* orthorhombic Fe2Co intermetallic in Cmcm: r2SCAN+SOC orbital moment per Co atom (M ∥ a) 0.062 μB, Co orbital moment for magnetization along the b axis 0.061 μB
* monoclinic iron tantalum oxide (Fe2Ta2O7) in C2/m: r2SCAN+U E_above_hull 84 meV/atom, volumetric mass density 6.34 g/cm3, ΔEf with SOC -2.523 eV per atom
* triclinic C7H7Cl2CuNO in P-1: r2SCAN+rVV10 E_above_hull 213 meV/atom, atomisation energy per atom 4.72 eV per atom, volumetric mass density 2.05 g/cm3
* monoclinic Lu2O7Si2 in P21/c: r2SCAN C11 215 GPa, C12 121 GPa, C13 113 GPa, C22 277 GPa, C23 95.4 GPa, C33 234 GPa
* Rb2KBi in P63/mmc: r2SCAN+rVV10 electron occupation of the 4p subshell per rubidium atom 6.0, occupied Rb 4p band centre relative to the VBM -12.31 eV, electron occupation of the 3p subshell per potassium atom 6.0, occupied K 3p band centre relative to the VBM -14.83 eV, electron occupation of the 6s subshell per bismuth atom 1.8, occupied Bi 6s band centre relative to the VBM -8.96 eV
* C18H24CuN6O10 in P-1: r2SCAN+rVV10 hole effective mass at 2° from the a axis 27 mₑ
* K2LuIO6 in Fm-3m: r2SCAN+SOC valence-band spin-orbit splitting ΔSO 0.019 eV, spin-orbit-induced spin splitting in the valence band 0.00 meV, linear-in-k valence-band spin-splitting parameter 0.00 eV Å, conduction-band spin splitting 0.00 meV, conduction-band spin-splitting constant α 0.00 eV Å
* Na3In(PO4)2 in C2/m: r2SCAN electron occupation of the 2p subshell per oxygen atom 5.1, occupied O 2p band centre relative to the VBM -2.66 eV